* reaction Nb(N(CH3)2)5(g) + 2 SiH4(g) → NbSi2(s) + 5 HCN(g) + 13/2 H2(g) + 5 CH4(g): r2SCAN+rVV10//rev-vdW-DF2 (remark: this method missed its lab check, putting depositions too far uphill) ΔE_rxn (electronic) 5.78 eV, reaction free energy at 200 °C with each gas at 1 bar -4.55 eV, reaction free energy at 300 °C with each gas at 1 bar -6.41 eV, reaction free energy at 400 °C with each gas at 1 bar -8.27 eV
* reaction 13 NiSi(s) + Ni(CO)4(g) → 7 Ni2Si(s) + 2 SiO2(s) + 4 SiC(s): rev-vdW-DF2 (remark: this method missed its lab check, putting depositions too far uphill) ΔE_rxn (electronic) -12.35 eV, reaction free energy at 200 °C with each gas at 1 bar -10.61 eV, reaction free energy at 300 °C with each gas at 1 bar -10.28 eV, reaction free energy at 400 °C with each gas at 1 bar -9.92 eV
* the reaction Rh(hfac)(CO)2(g) + 2 CH3CH2OH(g) → Rh(s) + 2 CH2CO(g) + 3/2 C2H2(g) + 4 CO(g) + 6 HF(g), hfac: hexafluoroacetylacetonate: RPBE//rev-vdW-DF2 (remark: this method missed its lab check, putting depositions too far uphill) ΔE_rxn (electronic) 6.18 eV, reaction free energy at 200 °C with each gas at 1 bar -2.44 eV, reaction free energy at 300 °C with each gas at 1 bar -4.05 eV, reaction free energy at 400 °C with each gas at 1 bar -5.65 eV
* reaction MoF6(g) + (CH3)2NNH2(g) → Mo(s) + 2 HCN(g) + 6 HF(g): optB88-vdW//rev-vdW-DF2 (remark: this method missed its lab check, putting depositions too far uphill) ΔE_rxn (electronic) 4.69 eV, reaction free energy at 200 °C with each gas at 1 bar 0.09 eV, reaction free energy at 300 °C with each gas at 1 bar -0.78 eV, reaction free energy at 400 °C with each gas at 1 bar -1.66 eV
* reaction IrCp(CO)2(g) + 10 HCOOH(g) → Ir(s) + 17 CO(g) + 15/2 H2(g) + 5 H2O(g): rev-vdW-DF2 (remark: this method missed its lab check, putting depositions too far uphill) ΔE_rxn (electronic) 16.77 eV, reaction free energy at 200 °C with each gas at 1 bar 1.76 eV, reaction free energy at 300 °C with each gas at 1 bar -0.86 eV, reaction free energy at 400 °C with each gas at 1 bar -3.48 eV
* reaction Ru(acac)3(g) + 9/2 H2(g) → Ru(s) + 3 CH3CCH(g) + 3 C2H2(g) + 6 H2O(g), acac: acetylacetonate: RPBE//rev-vdW-DF2 (remark: this method missed its lab check, putting depositions too far uphill) ΔE_rxn (electronic) 8.54 eV, reaction free energy at 200 °C with each gas at 1 bar 2.81 eV, reaction free energy at 300 °C with each gas at 1 bar 1.61 eV, reaction free energy at 400 °C with each gas at 1 bar 0.44 eV
* reaction CoCp(CO)2(g) + 2/3 Si3H8(g) → CoSi2(s) + 5/2 C2H2(g) + 2 CO(g) + 8/3 H2(g): rev-vdW-DF2 (remark: this method missed its lab check, putting depositions too far uphill) ΔE_rxn (electronic) 5.11 eV, reaction free energy at 200 °C with each gas at 1 bar 1.19 eV, reaction free energy at 300 °C with each gas at 1 bar 0.47 eV, reaction free energy at 400 °C with each gas at 1 bar -0.26 eV
* reaction TiCl4(g) + Si2Cl6(g) + 5 H2(g) → TiSi2(s) + 10 HCl(g): RPBE//rev-vdW-DF2 (remark: this method missed its lab check, putting depositions too far uphill) ΔE_rxn (electronic) 7.11 eV, reaction free energy at 200 °C with each gas at 1 bar 4.97 eV, reaction free energy at 300 °C with each gas at 1 bar 4.53 eV, reaction free energy at 400 °C with each gas at 1 bar 4.10 eV
* reaction Ni(tmeda)Cl2(g) + 3 SiH3N(CH3)2(g) → NiSi2(s) + tmeda(g) + 3 HN(CH3)2(g) + SiCl2(g) + 3 H2(g), tmeda: tetramethylethylenediamine: rev-vdW-DF2 (remark: this method missed its lab check, putting depositions too far uphill) ΔE_rxn (electronic) -0.18 eV, reaction free energy at 200 °C with each gas at 1 bar -2.76 eV, reaction free energy at 300 °C with each gas at 1 bar -3.28 eV, reaction free energy at 400 °C with each gas at 1 bar -3.79 eV
* the reaction 4 RuAl(s) + Ru(acac)3(g) → 2 Al2O3(s) + 5 Ru(s) + 39/4 C(s) + 21/4 CH4(g), acac: acetylacetonate: rev-vdW-DF2 (remark: this method missed its lab check, putting depositions too far uphill) ΔE_rxn (electronic) -19.97 eV, reaction free energy at 200 °C with each gas at 1 bar -21.89 eV, reaction free energy at 300 °C with each gas at 1 bar -22.20 eV, reaction free energy at 400 °C with each gas at 1 bar -22.49 eV
* reaction 2 Ni(acac)2(g) + 1/2 Si2Cl6(g) + 7/2 H2(g) → Ni2Si(s) + 4 CH3C(O)CHCCH2(g) + 3 HCl(g) + 4 H2O(g), acac: acetylacetonate: rev-vdW-DF2 (remark: this method missed its lab check, putting depositions too far uphill) ΔE_rxn (electronic) 7.35 eV, reaction free energy at 200 °C with each gas at 1 bar 2.42 eV, reaction free energy at 300 °C with each gas at 1 bar 1.43 eV, reaction free energy at 400 °C with each gas at 1 bar 0.46 eV